Computed values

According to r²SCAN, NaTbP2S6 (P-1) has a NN P–S separation of 2.01 angstrom, a NN Tb–S separation of 2.79 angstrom and a NN Na–S separation of 2.86 angstrom. According to r²SCAN+rVV10, Pb2AuI7 (P-1) has a NN Au–I separation of 2.66 angstrom and a NN Pb–I separation of 3.14 angstrom. At the r²SCAN+U level, SrNi2(AsO4)2 (R-3) shows a NN As–O separation of 1.66 angstrom, a NN Ni–O separation of 2.05 angstrom and a NN Sr–O separation of 2.87 angstrom. At the r²SCAN level, Ba4CaCu3O9 (Pm-3n) shows a NN Cu–O separation of 1.78 angstrom, a NN Ca–O separation of 2.24 angstrom and a NN Ba–O separation of 2.85 angstrom.